{"formula": "tetragonal InHg2AgSe4", "sg": "I-42m", "xc": "r²SCAN+rVV10", "D_calc [g/cm³]": 6.89, "decomposition energy (negative if stable) [meV atom⁻¹]": 13, "atomisation energy per atom [eV per atom]": 2.63}
{"formula": "tetragonal palladium(II) oxide(201)", "xc": "r²SCAN", "E_vac − E_F [eV]": 5.19}